At the r²SCAN+U level, GaCoLa2O6 (space group #148) (temperature: 300) shows a maximum directional κ_L at 300 K from the r2SCAN+U phonon Boltzmann transport equation of 4.04 W/(m·K), a lowest directional κ_L at 300 K (r2SCAN+U, phonon BTE) of 2.99 W/(m·K), a ratio of κ_ph along the most conductive direction to that along the least conductive (300 K, Boltzmann equation, r²SCAN+U) of 1.35, an average lattice thermal conductivity of the isotopically pure crystal at 300 K (BTE, r2SCAN+U) of 3.34 W/(m·K), a r2SCAN+U average phonon linewidth-to-frequency ratio at 300 K of 2.9 % and a proportion of κ_lat due to intermode phonon tunnelling at 300 K (Boltzmann transport, r²SCAN+U) of 13 %.